[r²SCAN] IrTeSe (space group Pnma, no. 62), temperature: 300: maximum directional lattice thermal conductivity at room temperature from the Boltzmann transport equation with r2SCAN = 25.92 W/m-K, average lattice thermal conductivity κL at room temperature without isotope scattering (Boltzmann transport equation, r2SCAN) = 15.39 W/m-K, relative weight of four-phonon processes in the scattering of heat-conducting phonons at room temperature (r2SCAN Boltzmann transport) = 2.8 %, κ-weighted median phonon MFP (r2SCAN, BTE, 300 K) = 94.8 nm, lattice thermal conductivity along the a axis at room temperature from the Boltzmann transport equation with r2SCAN = 7.93 W/m-K, component of the lattice thermal conductivity tensor along b at room temperature (DFT-r2SCAN, BTE) = 25.92 W/m-K
[r²SCAN] Li4RhN2 (space group P63/mmc, no. 194): ΔHf = -0.30 eV/atom